Computed values

AlFeIr2 [P4/mmm, no. 123] by DFT-r2SCAN => atomic volume 13 Å³/atom
ScAgF6 [P-1, no. 2] by r²SCAN+rVV10 => atomic volume 13 Å³/atom
thorium nitride iodide [P4/nmm, no. 129] by r²SCAN+rVV10 => atomic volume 26 Å³/atom
Rh3YC [Pm-3m, no. 221] by DFT-r2SCAN => atomic volume 14 Å³/atom
AlCdBaH [P4/nmm, no. 129] by rev-vdW-DF2 => atomic volume 24 Å³/atom
SrAlO4B [Pccn, no. 56] by DFT-r2SCAN => atomic volume 14 Å³/atom
BiPd2Te [P-6m2, no. 187] by DFT-r2SCAN => atomic volume 22 Å³/atom
HoPd2Pb [P63/mmc] by DFT-r2SCAN => atomic volume 21 Å³/atom
Sn2(BO3)Cl [P321] by r²SCAN+rVV10 => atomic volume 18 Å³/atom
lead scandium antimonate [R3, no. 146] by DFT-r2SCAN => atomic volume 13 Å³/atom
Ga5Sc3O12 [P21, no. 4] by DFT-r2SCAN => atomic volume 11 Å³/atom
VMnSe [F-43m, no. 216] by DFT-PBE => atomic volume 14 Å³/atom